Computed values

N12 predicts that PbGe3Si14C2 (space group Pm) (+2% (100) biaxial strain) has a volume of 19.3 Å³ per atom.
r2SCAN meta-GGA predicts that La4As2SSe2 (space group C2/m) (+2% uniaxial strain along [010]) has a density of states within about 0.2 eV of the Fermi level of 0.291 states/eV per atom, an energy relative to the unstrained cell of 2.098 meV/atom and a uniaxial stress, positive in tension of 1.234 GPa.
r2SCAN meta-GGA gives Sn2Sb2Te3S2 (space group Cm) (-1.5% (100) biaxial strain) a volume of 30.9 Å³ per atom.
MACE-MPA-0 (machine-learned potential) predicts that TiNbCu8 (space group P4/m) has an elastic constant C44 of 64.48 GPa, a Poisson's ratio (Hill average) of 0.363, a longitudinal speed of sound in a polycrystal of 4.971 km/s, a transverse speed of sound in a polycrystal of 2.306 km/s and an elastic Debye temperature of 328.1 K.
r2SCAN meta-GGA gives Ba3Nb2TiO9 (space group P-3m1) (at 5 GPa) a lattice constant a of 5.701 Å, a lattice constant c of 6.986 Å, a density of 6.667 g/cm³, a mean distance to the nearest neighbour of 2.179 Å, a shortest distance from O to its first shell of neighbours of 2.005 Å and a longest distance from O to its first shell of neighbours of 2.035 Å.
MS2 gives CdO (space group Fm-3m) (on the lattice of CaO) a density of states within about 0.2 eV of the Fermi level of 0.268 states/eV per atom and a mean Fermi velocity of 2.166 10⁵ m/s.
MACE-MPA-0 (machine-learned potential) gives Ru2RhCo4Ni (space group P4/mmm) a bulk modulus of 226 GPa.
DFT (PBEsol) gives Cs2InBiI6 (space group Fm-3m) (+1.5% (111) biaxial strain) a volume of 47.9 Å³ per atom.
PET-OMAD-S (machine-learned potential) gives Ga2AlB2P5 (space group R3m) (R3m order with 36% unlike pairs) a volume of 16.5 Å³ per atom.
PET-MAD-S 1.6 (machine-learned potential) predicts that KCaClBr2 (space group Cmcm) has a shear modulus (Hill average) of 12.77 GPa, a Young's modulus (Hill average) of 32.09 GPa, a Poisson's ratio (Hill average) of 0.256, a longitudinal speed of sound in a polycrystal of 3.628 km/s, a transverse speed of sound in a polycrystal of 2.077 km/s and an elastic Debye temperature of 219.2 K.
r2SCAN meta-GGA predicts that TaAu3Ni (space group C2/c) has a density of states within about 0.2 eV of the Fermi level of 0.435 states/eV per atom.
DFT (PBEsol) gives Pb4SSe2Te (space group F222) a reflectance at 589 nm of 62.21 %, a refractive index at 589 nm of 5.994, a refractive index at 193 nm of 1.357 and an extinction coefficient at 193 nm of 1.428.
DFT (PBEsol) gives CrRhNi6 (space group Fmmm) a lattice constant a of 4.977 Å, a lattice constant b of 7.065 Å, a lattice constant c of 9.897 Å, a density of 9.678 g/cm³ and a mean distance to the nearest neighbour of 2.447 Å.
r2SCAN meta-GGA gives Li2AlBSe4 (space group I-4) a mean electron effective mass of 0.42 electron masses.
r2SCAN meta-GGA gives MoRu4Ge3 (space group I4/mmm) a density of states within about 0.2 eV of the Fermi level of 0.462 states/eV per atom and a largest spin moment on one atom of 1.327 μB.
r2SCAN meta-GGA gives SnGa4S7 (space group Pc) ((001) in-plane biaxial strain of +2%, no out-of-plane cell relaxation) a hole mass (harmonic mean over directions) of 1.775 m_e, an energy relative to the unstrained cell of 4.464 meV/atom and a mean in-plane stress, positive in tension of 1.666 GPa.